DFT results

With HSE06+BSE, we obtain for lutetium disilicate (No. 12) (+3.38% shear strain between [001] and [010]) (remark: doubtful) a lowest direct exciton binding energy of 0.998 eV, a first bright exciton energy E_X of 5.495 eV and a n at 589 nm including e–h interaction of 1.845. Experimentally, Lu2Si2O7 (C2/m) has a refractive index of 1.74 (Ce-doped). With PBEsol, we obtain for Cu1 Hg7 (No. 65) a density of states N(E) averaged over approximately E_F ± 0.2 eV of 0.315 states/eV per atom. Calculations on pre-perovskite lead(II) titanate (at 20 GPa) with PBEsol yield a harmonic mean of the directional hole effective masses of 0.813 m0. Calculations on Al1 La1 Li1 Y1 (No. 99) with r2SCAN yield a crystallographic density D_x of 4.063 g/cm3, an average distance from each atom to its closest neighbor of 3.182 Å, an a of 3.668 Å, a lattice constant c of 7.950 Å and an average distance from the Li site to its 13 nearest neighbors of 3.475 Å.